First-principles data

InPaO4 (I41/amd); DFT (r2SCAN); volume 12.4 Å^3/atom